DFT results

## Al3InP4 (space group P-43m, No. 215), Si interstitial, ordered phase of the alloy
DFT-r2SCAN results
nearest-neighbour Si–P distance, charge state -1: 2.25 Å
nearest-neighbour Si–P distance, charge state -2: 2.25 Å